Calculated properties

When an O atom (in C6H18HfN3O3; bonded to 2 O) of the adsorbed product of the step O-Hf(NMe2)3* + O3 → O-Hf(NMe2)2(NMeCH2-OOOH)* (earlier: Hf(NMe2)4 binds at O-H and loses NMe2 as HNMe2) on hydroxylated monoclinic HfO2(-111) surface (2.3 terminal OH/nm², 2.3 bridging OH/nm²) (coverage 0.76 per nm²) is calculated with HSE06 ΔSCF on r2SCAN+rVV10 geometries (remark: its lab check passed, but had no case like this; the product may have lower forms; less sure, as electrons probably drifted into a level that the hole pulls down), the oxygen 1s ionisation energy referred to the adsorbate-free surface's vacuum level after calibration against a single measured line is 539.70 eV and the O 1s relative binding energy (substrate line set to zero) is 4.51 eV.
When a surface O atom (bonded to Si, and to Zr of the adsorbate; 0.4 Å below the adsorbate-free surface's top heavy atom) beside the adsorbed product of the step O-H* + Zr(NMe2)4 → O-Zr(NMe2)3* + HNMe2 on α-cristobalite SiO2(101) surface with 4.9 single silanol groups per nm² (coverage 0.61 per nm²) is calculated with r2SCAN ΔSCF on r2SCAN+rVV10 geometries (remark: its lab check passed, but had no case like this; the product may have lower forms), the oxygen 1s ionisation energy referred to the adsorbate-free surface's vacuum level after calibration against a single measured line is 536.23 eV, the O 1s relative binding energy (substrate line set to zero) is -1.74 eV, the initial-state O 1s chemical shift referenced to the substrate signal is -1.00 eV and the O 1s final-state shift vs. the substrate line is -0.74 eV.
We ran PBEsol ΔSCF on r2SCAN+rVV10 geometries on an O atom (bonded to C and Hf, and to Al of the surface; O-C 1.42 Å, O-Hf 2.33 Å, O-surface Al 1.85 Å) of intact adsorbed Hf(OMe)4 on OH-terminated amorphous Al2O3 (7.2 OH nm⁻²) (coverage 0.90 per nm²) (remark: its lab check passed, but had no case like this; one small patch, and a learned potential made the glass; the surface is metastable, as it has a lower form; partly dissociated, with a bond stretched by over 18%; a bond of the surface opens) and found that its oxygen 1s ionisation energy referred to the adsorbate-free surface's vacuum level after calibration against a single measured line is 536.64 eV and its O 1s relative binding energy (substrate line set to zero) is 0.60 eV.